Computed values

crystal & space group & case & method & remark & result \\
\hline
TaNb5As3P3 & Cm & +1.2% shear strain between [010] and [001] & r2SCAN meta-GGA & - & mean distance to the nearest neighbour 2.553 Å; shortest distance from Nb to its first shell of neighbours 2.526 Å; longest distance from Nb to its first shell of neighbours 2.650 Å \\
Al2 Mo1 & P4/mmm, no. 123 & (001) in-plane biaxial strain of +1.5% & r2SCAN meta-GGA & - & volume 19 Å³/atom \\
Hg1 N2 Si1 & P3m1, no. 156 & (11-20) in-plane biaxial strain of +2.4% & MACE-MPA-0 (machine-learned potential) & - & energy relative to the unstrained cell 14.84 meV/atom; mean in-plane stress, positive in tension 7.743 GPa \\
Cu2 O2 Pb1 & I4_1/amd, no. 141 & - & LDA+U & - & mean electron effective mass 0.30 m_e \\
La2SSe2 & P-6m2 & - & DFT (PBE) & - & calculated smallest direct gap 1.583 eV \\
cubic cesium lead trichloride & Pm-3m, no. 221 & (001) in-plane biaxial strain of -1.6% & DFT (PBE) & - & calculated smallest direct gap 1.993 eV \\
Cu1 Ni1 Ru1 & P3m1, no. 156 & - & DFT (PBEsol) & - & volume 12 Å³/atom \\
Nb2S3Se & - & sheet & rSCAN & doubtful & work function 6.2 eV \\